Computed values

[r²SCAN] Au2Am(SO4)4 (C2/m): effective density of valence states at 300 K = 2.7e+20 per cm³, distance to the next valence band of its spin = 0.32 eV, distance to the valence top of the other spin = 1.52 eV
[r2SCAN+U] CrPO4·H2O (C2/c): effective density of valence states at 300 K = 3.4e+20 per cm³, distance to the next valence band of its spin = 0.15 eV, distance to the valence top of the other spin = 0.95 eV
[r2SCAN+U] SrMn(PO4)2 (P-3): effective density of valence states at 300 K = 2.7e+20 per cm³, distance to the next valence band of its spin = 0.00 eV, distance to the valence top of the other spin = 0.05 eV
[r²SCAN] K3In3RhO8 (R-3m): effective density of valence states at 300 K = 2.8e+20 per cm³, distance to the next valence band of its spin = 0.00 eV, distance to the valence top of the other spin = 0.21 eV
[r2SCAN+U+rVV10] PaVCl6 (C2/m): effective density of valence states at 300 K = 2.8e+21 per cm³, distance to the next valence band of its spin = 0.77 eV, distance to the valence top of the other spin = 2.82 eV
[r2SCAN+U] Y4NiMn3O12 (P-1): effective density of valence states at 300 K = 4.8e+19 per cm³, distance to the next valence band of its spin = 0.09 eV, distance to the valence top of the other spin = 1.78 eV
[r2SCAN+U] Ca2AlMoO6 (P21/c): effective density of valence states at 300 K = 4.1e+20 per cm³, distance to the next valence band of its spin = 0.00 eV, distance to the valence top of the other spin = 1.71 eV
[r2SCAN+U+rVV10] NH4Fe(HCO2)Cl2 (C2/c): effective density of valence states at 300 K = 2.1e+21 per cm³, distance to the next valence band of its spin = 0.00 eV, distance to the valence top of the other spin = 0.50 eV
[r2SCAN+U] Ti8O15 (P1): effective density of valence states at 300 K = 3.8e+20 per cm³, distance to the next valence band of its spin = 0.07 eV, distance to the valence top of the other spin = 0.11 eV
[r2SCAN+U] Ce4WO10 (I4/m): effective density of valence states at 300 K = 4.2e+20 per cm³, distance to the next valence band of its spin = 0.05 eV, distance to the valence top of the other spin = 1.14 eV
[r2SCAN+rVV10] C22H24CuN14O6 (P-1): effective density of valence states at 300 K = 8.7e+20 per cm³, distance to the next valence band of its spin = 0.42 eV, distance to the valence top of the other spin = 0.41 eV
[r²SCAN] CuZn3W4O16 (P2): effective density of valence states at 300 K = 1.5e+20 per cm³, distance to the next valence band of its spin = 0.79 eV, distance to the valence top of the other spin = 0.50 eV
[r²SCAN] Tl2PuF6 (P42/mnm): effective density of valence states at 300 K = 2e+21 per cm³, distance to the next valence band of its spin = 0.00 eV, distance to the valence top of the other spin = 1.00 eV
[r2SCAN+U+rVV10] Cs2RbVCl6 (Fm-3m): effective density of valence states at 300 K = 6.8e+20 per cm³, distance to the next valence band of its spin = 0.00 eV, distance to the valence top of the other spin = 0.94 eV
[r2SCAN+rVV10] Pr(ClO3)3·2H2O (P212121): effective density of valence states at 300 K = 1.8e+21 per cm³, distance to the next valence band = 0.00 eV
[r²SCAN] Ce3ONSe2 (C2/m): effective density of valence states at 300 K = 1.5e+21 per cm³, distance to the next valence band of its spin = 0.00 eV, distance to the valence top of the other spin = 2.05 eV
[r2SCAN+U] SrUO3 (Pnma): effective density of valence states at 300 K = 6.6e+19 per cm³, distance to the next valence band of its spin = 0.05 eV, distance to the valence top of the other spin = 2.98 eV
[r2SCAN+U] RbCaVF6 (Imma): effective density of valence states at 300 K = 2.7e+20 per cm³, distance to the next valence band of its spin = 0.13 eV
[r2SCAN+rVV10] Na2U3S8 (C2/m): effective density of valence states at 300 K = 1.6e+20 per cm³, distance to the next valence band of its spin = 0.46 eV, distance to the valence top of the other spin = 0.86 eV
[r2SCAN+rVV10] KGaPu2Cl8 (P2/m): effective density of valence states at 300 K = 2.6e+20 per cm³, distance to the next valence band of its spin = 0.01 eV, distance to the valence top of the other spin = 0.78 eV
[r2SCAN+U] CdMn2SnO6 (R3): effective density of valence states at 300 K = 7.6e+19 per cm³, distance to the next valence band of its spin = 0.22 eV, distance to the valence top of the other spin = 1.53 eV
[r2SCAN+rVV10] YCl2 (R3m): effective density of valence states at 300 K = 6e+18 per cm³
[r²SCAN] K2BaCu(NO2)6 (Fmmm): effective density of valence states at 300 K = 6.2e+20 per cm³, distance to the next valence band of its spin = 1.09 eV, distance to the valence top of the other spin = 0.27 eV
[r2SCAN+rVV10] Ca(XeF2)4(AsF6)2 (P21): effective density of valence states at 300 K = 1.9e+21 per cm³, distance to the next valence band = 0.00 eV
[r2SCAN+U] MnVO4 (Pc): effective density of valence states at 300 K = 3.5e+20 per cm³, distance to the next valence band of its spin = 0.00 eV, distance to the valence top of the other spin = 1.25 eV
[r2SCAN+U] K3Ca2VF9 (P-3m1): effective density of valence states at 300 K = 4.4e+21 per cm³, distance to the next valence band of its spin = 0.00 eV
[r2SCAN+U] Cr2P3TeO12 (Cc): effective density of valence states at 300 K = 8.4e+20 per cm³, distance to the next valence band of its spin = 0.00 eV, distance to the valence top of the other spin = 0.71 eV
[r2SCAN+U] Mn3OF5 (C2/m): effective density of valence states at 300 K = 2.8e+20 per cm³, distance to the next valence band of its spin = 0.01 eV, distance to the valence top of the other spin = 0.27 eV
[r²SCAN] SrEuAl3O7 (Cmm2): effective density of valence states at 300 K = 7.5e+20 per cm³, distance to the next valence band of its spin = 0.00 eV, distance to the valence top of the other spin = 0.30 eV
[r2SCAN+U] MnInVF6 (C2): effective density of valence states at 300 K = 1.9e+20 per cm³, distance to the next valence band of its spin = 0.14 eV, distance to the valence top of the other spin = 0.75 eV
[r2SCAN+U] Bi6CoO8(SO4)2 (C2): effective density of valence states at 300 K = 3.1e+20 per cm³, distance to the next valence band of its spin = 0.50 eV, distance to the valence top of the other spin = 0.49 eV
[r²SCAN] AuHfF6 (I4/mmm): effective density of valence states at 300 K = 2.3e+20 per cm³, distance to the next valence band of its spin = 1.21 eV, distance to the valence top of the other spin = 0.45 eV